Computed values

At the r²SCAN level, Sc2PtAu6 (space group C2/m) shows a mean atoms-in-molecules (AIM) charge on Sc of 1.71 e, a mean atoms-in-molecules (AIM) charge on Pt of -0.74 e and a mean atoms-in-molecules (AIM) charge on Au of -0.45 e.